Simulation summary

Compound	Case	Theory	Remark	log10 of the rate constant from the adsorbed state in s⁻¹ at 250 °C
a-SiO2 slab with 4.1 surface OH per nm²	reaction [C7H17NO2Si]H* + Ru(EtCp)2 → [C7H17NO2Si]Ru(EtCp)* + EtCpH (Ru(EtCp)2 = bis(ethylcyclopentadienyl)ruthenium) at a full inhibitor layer of (3-aminopropyl)triethoxysilane (bound by APTES + H* → SiC7H18NO2* + C2H6O; 1.4 per nm²), less one molecule per cell,, 1.45 nm² supercell, gas pressure 10 Pa	transition-state theory on HSE06-D3(BJ)//r2SCAN+rVV10	not checked against measurements; an unconfirmed saddle; one patch of a glass that a learned potential made; the slab has a lower form; with estimated vibrations	-20.4
a-Al2O3 slab with 7.2 surface OH per nm²	reaction HfCp2Me2 → Hf(C5H5)2Me* + Me* (HfCp2Me2 = bis(cyclopentadienyl)dimethylhafnium), 1.11 nm² supercell, gas pressure 10 Pa	transition-state theory on ωB97M-V//r2SCAN+rVV10	r2SCAN+rVV10 missed its lab check on sticking probabilities; includes a surface proton's move; one patch of a glass that a learned potential made; other bonds change too; the slab has a lower form; with estimated vibrations	1.9
a-Si3N4 surface bearing 4.3 NH2 groups and 4.3 NH groups per nm²	reaction N-H* + Hf(MeCp)2Me2 → N-Hf(MeCp)Me2* + MeCpH (Hf(MeCp)2Me2 = dimethylbis(methylcyclopentadienyl)hafnium), 2.33 nm² supercell, gas pressure 10 Pa	transition-state theory on optB88-vdW//r2SCAN+rVV10	r2SCAN+rVV10 missed its lab check on sticking probabilities; its edge-sharing tetrahedra may be unusually reactive; one patch of a glass that a learned potential made; the slab has a lower form; with estimated vibrations	-5.7
bare W(110) surface	reaction [C5H7O2]* + Hf(NEtMe)4 → NEtMe* + [C5H7O2]Hf(NEtMe)3* (Hf(NEtMe)4 = tetrakis(ethylmethylamido)hafnium) at a full inhibitor layer of acetylacetone (enol) (bound by Hacac → C5H7O2* + ½ H2; 2.7 per nm²), 1.48 nm² supercell, gas pressure 10 Pa	transition-state theory on optB88-vdW//r2SCAN+rVV10	not checked against measurements; from a constrained structure, not a true saddle; with estimated vibrations	-38.4